Calculated properties

| Formula | System | Method | Remark | Result |
|---|---|---|---|---|
| zero-bias MIM junction of FE HfO2(001) (Pca2_1) with Mo(110) on both sides | 8 cation planes thick, bcc Mo strained to fit the film, abrupt single-domain model, polarization counted from cubic fluorite, with 1/2 N added for each outermost cation at its top interface | r²SCAN+rVV10 | not checked against measurements | difference in average electron barrier height of the two interfaces (polarization up minus down) -0.28 eV; energy per unit area for upward polarization relative to downward -0.07 J m⁻²; top-electrode voltage that equalises the energies of the two polarisation states (to first order) 0.06 V |
| short-circuited Ir(111)/Hf0.5Zr0.5O2(111)/Ir(111) capacitor with the film in the ferroelectric Pca2_1 phase | 6 cation planes thick, ordered alloy, fcc Ir strained to fit the film, abrupt single-domain model, polarization counted from cubic fluorite, with 1/2 F added for each outermost cation at its top interface | PBEsol on r²SCAN+rVV10 geometries | not checked against measurements | difference in average electron barrier height of the two interfaces (polarization up minus down) -0.01 eV; energy per unit area for upward polarization relative to downward -0.43 J m⁻² |
| shorted capacitor of wurtzite Al0.67Sc0.33N (0001) on W(110) and under Al(111) | 8 cation planes thick, ordered alloy with zigzag chains of the rarer cation, bcc W and fcc Al strained to fit the film, abrupt single-domain model | LDA on r²SCAN+rVV10 geometries | not checked against measurements; an electrode reconstructed | difference in average electron barrier height of the two interfaces (polarization up minus down) -0.23 eV; energy per unit area for upward polarization relative to downward 0.22 J m⁻² |
| short-circuited Rh(111)/Hf0.5Zr0.5O2(111)/Rh(111) capacitor with the film in the ferroelectric Pca2_1 phase | 6 cation planes thick, ordered alloy, fcc Rh strained to fit the film, abrupt single-domain model, polarization counted from cubic fluorite, with 1 O removed for each outermost cation at its top interface | TASK on r²SCAN+rVV10 geometries | not checked against measurements | difference in average electron barrier height of the two interfaces (polarization up minus down) -0.29 eV |
| a shorted capacitor of polar (Pca21) Hf0.5Zr0.5O2 (001) between Ta-ended TaN(111) electrodes | 8 cation planes thick, ordered alloy, rock-salt TaN strained to fit the film, abrupt single-domain model, polarization counted from cubic fluorite, with 1 O added for each outermost cation at its top interface | RPBE on r²SCAN+rVV10 geometries | not checked against measurements; an electrode reconstructed | difference in average electron barrier height of the two interfaces (polarization up minus down) -0.42 eV; energy per unit area for upward polarization relative to downward 0.19 J m⁻² |
| a shorted capacitor of tetragonal (P4mm) KNbO3 (001) between Ru-ended RuAl(001) electrodes | 16 cation planes thick, ending in NbO2 below and KO above, CsCl-type RuAl strained to fit the film, abrupt single-domain model | RPBE on r²SCAN+rVV10 geometries | not checked against measurements; the electrode is strained by up to 5.8%; sensitive to the k-mesh; carriers spilled into the film in r2SCAN+rVV10, so barriers and fields reflect a pinned band edge, not the interface | difference in average electron barrier height of the two interfaces (polarization up minus down) 0.19 eV |
| RuAl(110)/FE-Hf0.5Zr0.5O2(001) (Pca2_1)/RuAl(110) junction at zero bias (short circuit) | 8 cation planes thick, ordered alloy, CsCl-type RuAl strained to fit the film, abrupt single-domain model, polarization counted from cubic fluorite, with 1/2 N added for each outermost cation at its top interface | PBEsol on r²SCAN+rVV10 geometries | not checked against measurements | difference in average electron barrier height of the two interfaces (polarization up minus down) -0.17 eV; energy per unit area for upward polarization relative to downward -0.33 J m⁻² |
| w-Al0.67Sc0.33N(0001) capacitor (Mo(110) electrodes, shorted, V = 0) | 8 cation planes thick, ordered alloy with zigzag chains of the rarer cation, bcc Mo strained to fit the film, single domain, with Y in place of all the outermost cations at its top interface | RPBE on r²SCAN+rVV10 geometries | not checked against measurements; an interface reacted; carriers spilled into the film in r2SCAN+rVV10, so barriers and fields reflect a pinned band edge, not the interface | difference in average electron barrier height of the two interfaces (polarization up minus down) 0.70 eV |